DFT results

Rb3As (rubidium arsenide) [P6_3/mmc, hexagonal] / GGA-PBEsol / cell volume per atom 41.8 Å^3/atom